Calculated properties

| Crystal | Space group | Case | Theory | Remark | Energy of substitution [eV] |
|---|---|---|---|---|---|
| WNbSSe3 | Pmm2 | Sb(Nb) (next to 4 S and 2 Se), 1 in 4 | optB88-vdW | doubtful: it includes the strain energy of another functional's geometry | 4.8 |
| MoWSe4 | P-6m2 | Sb(Mo), 1 in 4 | PET-OMat-S (machine-learned potential) | doubtful: it includes the strain energy of another functional's geometry | 4.5 |
| Si3CGe2 | Cm | Al(Si) (site 2 of 6), 1 in 18 | PET-MAD-S 1.6 (machine-learned potential) | - | -0.2 |
| BiInS3 | - | Ge substituting for In in a sheet, 1 in 7 | r2SCAN+rVV10 | doubtful: it includes the strain energy of another functional's geometry | 1.7 |
| cubic Laves phase V2Zr | - | Hf(Zr), 1 in 8 | PET-OMat-S (machine-learned potential) | - | -0.1 |
| cassiterite (SnO2) | - | P(O), 1 in 16 | LDA | doubtful: it includes the strain energy of another functional's geometry | 6.5 |
| C15 Pt2Ca | - | Zn(Pt), 1 in 16 | PET-OMAD-S (machine-learned potential) | - | 0.2 |
| Na3AgIn2 | Fd-3m | Mg substituting for Ag, 1 in 4 | PBEsol | - | 0.1 |
| Sn2CGe | Pmn21 | B(C), 1 in 8 | PBE | doubtful: it includes the strain energy of another functional's geometry | -1.3 |
| Pd2Ni2SiGe3 | Pm | Al substituting for Si, 1 in 4 | r2SCAN | - | -0.5 |
| C16 CuAl2 | - | Pd(Cu), 1 in 8 | PET-OMat-S (machine-learned potential) | - | -1.1 |
| NbLi2AsO6 | R3 | W(Nb), 1 in 4 | r2SCAN | doubtful: it includes the strain energy of another functional's geometry | 2.2 |
| Zn3HgS4 | Pm | P(S) (site 3 of 4), under +2% of biaxial strain in the (010) plane ({11-20} on the underlying hexagonal axes), 1 in 16 | PBEsol | - | 2.3 |
| fluorite-type CoSi2 | Fm-3m | Au substituting for Co, 1 in 8 | PET-OMat-S (machine-learned potential) | - | 1.7 |
| InSc4YN6 | Cm | Hf(Sc) (site 3 of 4), 1 in 8 | PBEsol | - | -0.1 |
| NbTaO5 | Pm | Ru(Ta), under +2.4% of biaxial strain in the (001) plane (on the ordered crystal's own axes), 1 in 4 | r2SCAN | doubtful | 8.1 |